Computed values

Crystal; Symmetry; Functional; Computed band gap [eV]
Cs2RbBiF6; Fm-3m; DD-r2SCANH with spin-orbit coupling; 7.94
Cs3F6Sb; I4, no. 79; HSE06 hybrid DFT; 5.56
I2LaO2Y; Pmma, no. 51; HSE06+D3; 4.53
ThSn2S4; I-42d; HSE06 hybrid DFT; 1.70
CdInIrS4; Imma, no. 74; HSE06 hybrid DFT; 1.53
K2PdBr5; P4/mcc; HSE06 hybrid DFT; 0.92
F6K2MnV; Fm-3m, no. 225; HSE06 hybrid DFT; 3.22
KAlH4; I41/a; HSE06 hybrid DFT; 5.84